NaAgCl<sub>4</sub> (P2<sub>1</sub>/c, No. 14) was studied in r²SCAN+rVV10, where its area-normalized exfoliation energy equals 13.3 meV Å⁻², its E<sub>exfoliation</sub> equals 59 meV per atom, its IE (monolayer) equals 8.12 eV and its monolayer EA equals 6.83 eV.
Within r²SCAN with HSE06 band edges, an Ag vacancy in AgCd<sub>2</sub>AlS<sub>4</sub> (I-42m, No. 121) (remark: further charges may be stable) is found to have a ZPL energy for electron capture by the 0 charge state of 2.24 eV.
the (10-1) Na<sub>3</sub>Mn<sub>2</sub>SbO<sub>6</sub> surface (C2/m, No. 12) (terminated by O over Na<sub>3</sub>Mn<sub>2</sub>SbO<sub>4</sub>, from the bulk band edges) was studied in HSE06, where its valence band maximum below the vacuum level equals 4.59 eV.
Within HSE06, the F–La complex (F<sub>i</sub>–La<sub>Ca</sub>) in CaF<sub>2</sub> (Fm-3m, No. 225) (remark: the host may rearrange around La_Ca–F_i(-1)) is found to have an acceptor ionization energy (0/−1) of 9.06 eV and an acceptor level (0/−1) below E<sub>c</sub> of 0.40 eV.